First-principles data

Task: estimate the rev-vdW-DF2 result for the formation of NH2NH* and H* from N2H4* on the Ru(0001) slab with Cp preadsorbed at a surface density of 1.3 nm⁻² (in-plane cell area 1.59 nm²) (remark: not checked against measurements).
Answer: surface reaction energy ΔE, each adsorbate in its own cell -0.78 eV

Q: What does HSE06 ΔSCF on r2SCAN+rVV10 geometries give for a Cl atom (bonded to Mo) of intact adsorbed MoO2Cl2 on clean (100) surface of MgO (adsorbed at an areal density of 0.71/nm²) (remark: not checked against measurements; a bond of the surface opens; less sure, as electrons probably drifted into a level that the hole pulls down)?
A: The Cl 2p3/2 BE shift (reference: Cl attached to Mo in MoO2Cl2 vapor) is -3.32 eV.

Q: What does HSE06 give for polar o-Hf0.5Zr0.5O2 with 12.5% of the cations replaced by Sc and 3.12% of the O sites left vacant as compensation (unstressed, one Hf14Zr14Sc4O62 special quasi-random structure, single-domain, long axis labelled 1, positive 3 along the polarization relative to the fluorite parent phase) (remark: not checked against measurements; functionals disagree widely)?
A: The piezoelectric modulus d33 is -0.1 pm/V and the substrate-clamped piezoelectric response d33,f along c is -1.09 pm/V.

Task: estimate the r2SCAN+rVV10 result for polar o-Hf0.5Zr0.5O2 with 6.25% of the cations replaced by Cr and 1.56% of the O sites left vacant as compensation (zero pressure, single Hf15Zr15Cr2O63 SQS realization, uniform (no nucleation or domain walls) switching through the tetragonal phase) (remark: the tetragonal structure is distorted).
Answer: mean anion displacement relative to the cations 0.528 Å and effective anion charge averaged over the switching path -1.93 e

Q: What does r2SCAN on r2SCAN+rVV10 geometries give for a t-HfO2 (100) slab in vacuum (P42/nmc, 8 cation layers) (Miller indices referred to a 3.6 × 3.6 × 5.2 Å cell, 3 H2O adsorbed per 37 Å² surface cell on each side) (remark: the same calculation in r2SCAN+rVV10 missed its lab check; it may have no barrier to the lower form; rough, as the bare film leaves this phase; only metastable)?
A: The adsorption energy per H2O relative to the bare film (negative if favorable) is -1.223 eV.

Q: What does PBEsol ΔSCF on r2SCAN+rVV10 geometries give for a C atom (in C3H9Si; bonded to 3 H and Si; one of 3 alike) of reacted SiMe3Cl (split into C3H9Si (on O) and Cl (on Ir)) on Ir(111)-(2×2) with 0.25 ML of O in fcc sites (adsorbed at an areal density of 0.98/nm²) (remark: not checked against measurements; other products may be lower)?
A: The C 1s CLS (reference: C bonded to 3 H and Si in gaseous SiMe3Cl, adsorbate-free surface WF added) is -1.08 eV.

Q: What does HSE06+rVV10 on r2SCAN+rVV10 geometries give for one Mo atom on free-standing pristine monolayer 1H-MoS2, at 6% biaxial tension (as-landed position, N_sheet = 81 with PBC) (remark: the spin state depends on the k-mesh)?
A: The highest occupied eigenvalue aligned to the electrostatic vacuum potential on the atom's side is -5.31 eV and the LUMO energy referenced to vacuum at the atom-bearing face is -4.81 eV.

Task: estimate the r2SCAN-D4//PBE0-D3(BJ) result for the gas-phase reaction Si(CH3)3(N(C(CH3)(NCH3))(CH3)) → CH3NC(CH3)NCH2 + SiH(CH3)3 (remark: the same calculation in ωB97M-V missed its lab check on main-group barriers).
Answer: transition-state enthalpy relative to reactants at 298 K, one step 290.6 kJ mol⁻¹